Computed values

## BaAs$_{2}$P (C2/m, no. 12)
r2SCAN+rVV10 shifted to the HSE06 gap results
theoretical E$_{onset}$ − E$_{g}$: 0.70 eV
E$_{onset}$ (direct absorption, α = 10/μm): 1.97 eV
α$_{dir}$(589 nm): 17 per μm
ideal solar cell efficiency for a 0.5 μm thick absorber with direct absorption only: 14.3 %